Simulation summary

Q: What does r²SCAN+D4 give for Te6S3O20 in Pm?
A: The formation energy is -1.20 eV per atom.

Task: estimate the r²SCAN+rVV10 result for MoZn4In8Sn3Sb15Te in Pm.
Answer: formation energy -0.08 eV per atom

Task: estimate the r²SCAN result for AcF3 in P6_3/mmc.
Answer: formation energy -4.58 eV per atom

Q: What does r²SCAN give for PbTcO3 in Imma?
A: The formation energy is -1.50 eV per atom.

Q: What does r²SCAN give for ZnGa2GeAs4 in I-42m?
A: The formation energy is -0.34 eV per atom.

Task: estimate the r²SCAN+rVV10 result for Li13AlSi2Te4 in P-4m2.
Answer: formation energy -0.80 eV per atom

Q: What does GGA-PBEsol give for ZnTeO4 in P4/m?
A: The formation energy is -1.10 eV per atom.

Q: What does r²SCAN+rVV10 give for La3BiN in P6_3/mmc?
A: The formation energy is -1.20 eV per atom.

Task: estimate the r²SCAN+rVV10 result for trirutile-type Al2TeO6.
Answer: formation energy -2.45 eV per atom

Task: estimate the HSEsol result for B2O3-II.
Answer: formation energy -2.57 eV per atom
In experiments on B2O3 (phase not stated), the formation enthalpy is -1263.6 kJ/mol (298 K).

Task: estimate the r²SCAN result for LiTl8YCu6F24 in Pm-3.
Answer: formation energy -2.21 eV per atom

Task: estimate the r²SCAN result for Li2SnO3 in Fddd.
Answer: formation energy -2.06 eV per atom

Q: What does r²SCAN give for MgNi in Cmcm?
A: The formation energy is 0.07 eV per atom.

Q: What does r²SCAN+rVV10 give for LiAl7As6Se2 in Pmc2_1?
A: The formation energy is -0.76 eV per atom.

Q: What does r²SCAN give for BaPtO3 in P6_3/mmc?
A: The formation energy is -1.61 eV per atom.

Task: estimate the r²SCAN+rVV10 result for Na2Ir(OH)6 in P-1.
Answer: formation energy -1.23 eV per atom

Task: estimate the r²SCAN result for MgOsB2 in Pnma.
Answer: formation energy -0.18 eV per atom

Q: What does r²SCAN give for Hf4Ti2Os4Au3 in I4/mmm?
A: The formation energy is -0.63 eV per atom.

Q: What does r²SCANh give for Ca16AuTi15O48 in P1?
A: The formation energy is -3.33 eV per atom.

Task: estimate the r²SCAN result for BaLaCuTiO6 in P4/mmm.
Answer: formation energy -2.82 eV per atom

Task: estimate the r²SCAN result for Ca2BiScO6 in P2_1/c.
Answer: formation energy -2.68 eV per atom

Task: estimate the r²SCAN result for Ca2Y3Ge3 in P6_3/mcm.
Answer: formation energy -0.85 eV per atom

Task: estimate the HSE result for Ba3SrCa2Mo2O12 in P-4m2.
Answer: formation energy -2.70 eV per atom

Q: What does r²SCAN give for zinc-blende MgSe?
A: The formation energy is -1.47 eV per atom.
As measured, MgSe (NaCl type (B1), Fm-3m) has a formation enthalpy of -272 kJ/mol, or -1.41 eV/atom (298 K).

Q: What does r²SCAN give for Fe2Ni3Al in P4/mmm?
A: The formation energy is -0.25 eV per atom.

Task: estimate the r²SCAN result for TbCoGe2 in Cmcm.
Answer: formation energy -0.63 eV per atom

Task: estimate the r²SCAN+rVV10 result for Sc5SeS4 in R-3m.
Answer: formation energy -2.09 eV per atom

Q: What does r²SCAN give for AgSi2P3 in Cc?
A: The formation energy is -0.15 eV per atom.

Task: estimate the r²SCAN+rVV10 result for ThOF2 in P-3c1.
Answer: formation energy -4.41 eV per atom
Measurements on ThOF2 (phase not stated) find a formation enthalpy of -1665.2 kJ/mol (298 K).

Task: estimate the r²SCAN result for Tl2SiF6 in Fm-3m.
Answer: formation energy -2.87 eV per atom

Task: estimate the r²SCAN+rVV10 result for InAlO3 in Pnma.
Answer: formation energy -2.59 eV per atom

Task: estimate the r²SCAN result for Hf2Te in I4/mmm.
Answer: formation energy -0.38 eV per atom